r²SCAN+U predicts that PtMn2BiO8 (Cmmm, #65) has an absolute local spin moment on Mn including SOC of 3.07 μB and a total spin moment M_spin with spin–orbit coupling (SOC) of 7.00 μB per formula unit.

r²SCAN+U predicts that PbCoSe2O8 (C2/m, #12) has an absolute local spin moment on Co including SOC of 2.60 μB.

DFT (r2SCAN) predicts that Hf2ULi2Se6 (C2/m, #12) has an absolute local spin moment on U including SOC of 2.33 μB, an absolute local spin moment on Hf including SOC of 0.20 μB and a total spin moment M_spin with spin–orbit coupling (SOC) of 3.49 μB per formula unit.

DFT (r2SCAN) predicts that Cs2Ca2NpO6 (C2/m) has an absolute local spin moment on Np including SOC of 0.95 μB and a total spin moment M_spin with spin–orbit coupling (SOC) of 0.94 μB per formula unit.

r²SCAN+rVV10 predicts that U2ScK3Se6 (C2/m, #12) has an absolute local spin moment on U including SOC of 2.48 μB and a total spin moment M_spin with spin–orbit coupling (SOC) of 5.77 μB per formula unit.

r²SCAN+rVV10 gives CsRbPaBr6 (P-31c) an absolute local spin moment on Pa including SOC of 0.89 μB and a total spin moment M_spin with spin–orbit coupling (SOC) of 0.93 μB per formula unit.

r²SCAN+U+rVV10 gives TiPuCl6 (C2/m, #12) an absolute local spin moment on Pu including SOC of 4.56 μB, an absolute local spin moment on Ti including SOC of 0.84 μB and a total spin moment M_spin with spin–orbit coupling (SOC) of 5.86 μB per formula unit.

r²SCAN+U predicts that NpTlK2Br6 (P2_1/c, #14) has an absolute local spin moment on Np including SOC of 3.65 μB and a total spin moment M_spin with spin–orbit coupling (SOC) of 3.88 μB per formula unit.

DFT (r2SCAN) predicts that MnCmOTe2 (C2/m, #12) has an absolute local spin moment on Mn including SOC of 3.94 μB, a Cm spin moment magnitude (with SOC) of 6.15 μB and a total spin moment M_spin with spin–orbit coupling (SOC) of 4.14 μB per formula unit.

r²SCAN+rVV10 predicts that PuInCdBr6 (P-31c, #163) has an absolute local spin moment on Pu including SOC of 4.65 μB and a total spin moment M_spin with spin–orbit coupling (SOC) of 4.86 μB per formula unit.

DFT (r2SCAN) predicts that Pt2Pd5Ni4 (C2/m, #12) has an absolute local spin moment on Ni including SOC of 1.05 μB, an absolute local spin moment on Pd including SOC of 0.28 μB, an absolute local spin moment on Pt including SOC of 0.38 μB and a total spin moment M_spin with spin–orbit coupling (SOC) of 5.97 μB per formula unit.

DFT (r2SCAN) predicts that Au2PtPd2 (R-3m, #166) has an absolute local spin moment on Pd including SOC of 0.11 μB and an absolute local spin moment on Pt including SOC of 0.14 μB.